1. OH/IrSi(011), Si-terminated (axes b < a < c), slab cell with a surface area of 1.57 nm²: rev-vdW-DF2 Φ(θ = 0.6 nm⁻²) 4.95 eV, average Bader charge per adsorbate at a coverage of 0.6 nm⁻² -0.80 e, Φ(θ = 2.5 nm⁻²) 4.97 eV, average Bader charge per adsorbate at a coverage of 2.5 nm⁻² -0.79 e, Φ(θ = 5.1 nm⁻²) 4.98 eV, average Bader charge per adsorbate at a coverage of 5.1 nm⁻² -0.79 e
2. α-cristobalite SiO2(101) surface with 4.9 single silanol groups per nm², C atom (in a molecule with no bond to the surface; bonded to 2 H and 2 C; C-C 1.52 Å) of intact adsorbed butanal, adsorbed at a surface density of 0.61 × 10¹⁴ per cm²: r2SCAN ΔSCF on r2SCAN+rVV10 geometries (remark: not checked against measurements; at best metastable, as a reacted form is lower) core-level C 1s binding-energy shift (relative to C bonded to 2 H and 2 C in gaseous butanal, 1.52 and 1.52 Å from its heavy neighbours) -0.10 eV, initial-state part of the C 1s shift (relative to C bonded to 2 H and 2 C in gaseous butanal, 1.52 and 1.52 Å from its heavy neighbours) 0.65 eV, final-state (screening) part of the C 1s shift (relative to C bonded to 2 H and 2 C in gaseous butanal, 1.52 and 1.52 Å from its heavy neighbours) -0.75 eV
3. 4H-SiC (P63mc), substitutional Zr on the Si site (Zr_Si), 1×10²⁰ cm⁻³ neutral defects on silicon k sites in 4H, averaged over crystal directions: HSE06 (partly with r2SCAN force constants) + T-matrix and Boltzmann transport (remark: the same calculation in r2SCAN missed its lab check; from a small supercell, whose images affect the defect strongly) lattice contribution to thermal conductivity at 300 K including boundary scattering with L_b = 20 nm 26.2 W m⁻¹ K⁻¹, lattice contribution to thermal conductivity at 300 K including boundary scattering with L_b = 100 nm 55.2 W m⁻¹ K⁻¹, lattice contribution to thermal conductivity at 300 K including boundary scattering with L_b = 1000 nm 88.3 W m⁻¹ K⁻¹
4. β-Si3N4(0001) with 6.0 NH2 and 6.0 NH per nm², band of the bend of NH bonded to two Si (one mode per cell) at the reacting site after the step N-MoF5* + NH3 → N-MoF4(NH2)* + HF (earlier: MoF6 binds at N-H and loses F as HF; one surface proton had also moved), 1.5 nm² cell: rev-vdW-DF2 (remark: such values missed their lab check in r2SCAN+rVV10; the product may have lower forms) harmonic vibrational wavenumber ν̃ 1150 cm^-1
5. the reaction HCHO* → CH2* + O* on Al-terminated θ-CuAl2(001): harmonic transition-state theory on r2SCAN+rVV10//rev-vdW-DF2 (remark: the same calculation in rev-vdW-DF2 missed its lab check on barriers) lg(k_fwd/s⁻¹) at 200 °C 6.2, lg(k_fwd/s⁻¹) at 300 °C 7.6, lg(k_fwd/s⁻¹) at 400 °C 8.5, log10 of the site-normalized backward rate constant in s⁻¹ at unit coverages, 300 °C -9.2, log10 of the reactive uptake coefficient per gas-surface collision at T = 300 °C 0.0
6. initially bare monoclinic HfO2(-111), after replacing 3.1 O per nm² by 2 F each, 1.31 nm² cell: rev-vdW-DF2//r2SCAN+rVV10 vacuum-level shift ΔE_vac from the unmodified surface, with the slab-interior potential as reference 0.52 eV
7. gas-phase dissociative ionization e⁻ + CoCp → Co + Cp⁺ + 2 e⁻: r2SCAN-D4//ωB97X-D3(BJ) (remark: not checked against measurements) thermochemical onset at 0 K 11.06 eV
8. gaseous Ir(acac)(CO)2, 10 Pa in 100 Pa of N2, acac: acetylacetonate: unimolecular rate theory on CCSD(T)//PBE0-D3(BJ) (remark: the same calculation in ωB97M-V missed its lab check on main-group rates) log10 of the upper limit to the total single-step unimolecular decomposition rate in s⁻¹ at 100 °C -21.3, log10 of the upper limit to the total single-step unimolecular decomposition rate in s⁻¹ at 200 °C -12.9, log10 of the upper limit to the total single-step unimolecular decomposition rate in s⁻¹ at 300 °C -7.4, log10 of the upper limit to the total single-step unimolecular decomposition rate in s⁻¹ at 400 °C -3.6, lower bound on decomposition temperature T_dec, defined by a total one-step unimolecular rate of 0.01 s⁻¹ 450 °C
9. H at the Σ17 (410)[001] symmetric tilt grain boundary in fcc Cu, interstitial impurity, 1.26 impurity atoms per nm²: r2SCAN meta-GGA minimum H-Cu distance 1.77 Å, QTAIM (Bader) atomic charge of the H solute -0.29 e, Δδ_n (normal expansion, relative to clean GB) 0.03 Å
10. the gas-phase reaction Si(CH3)2(N(CH3)2)2 + Si(OH)(OSiH3)3 → Si(OH)(CH3)2(N(CH3)2) + Si(OSiH3)3(N(CH3)2), second reactant: a molecular model of a lone silanol; surface modeled: silica: transition-state theory with Eckart tunneling on ωB97M-V//ωB97X-D3(BJ) (remark: not checked against measurements) log10 of the bimolecular rate constant in cm³/(molecule·s) at 100 °C (high-pressure limit) -30.0, log10 of the bimolecular rate constant in cm³/(molecule·s) at 200 °C (high-pressure limit) -27.8, log10 of the bimolecular rate constant in cm³/(molecule·s) at 300 °C (high-pressure limit) -26.2, log10 of the bimolecular rate constant in cm³/(molecule·s) at 400 °C (high-pressure limit) -25.1
11. orthorhombic RhSc3C4 (Immm), r²SCAN geometry, a < b < c setting: r2SCAN with spin–orbit coupling (remark: the lattice has imaginary phonons at 295 K in one or more functionals) G/A (ballistic) across (111) 0.486 ×10¹⁵ S/m²
12. low-density amorphous InGaZnO4 (4.75 g/cm³), Zn atom (bonded to 4 O at 1.92 to 2.01 Å), quenched sample no. 6, free of defects: r2SCAN meta-GGA (remark: such values missed their lab check; a learned potential made the glass) zinc-67 quadrupolar coupling C_Q 24.4 MHz, asymmetry parameter η of the electric field gradient tensor 0.86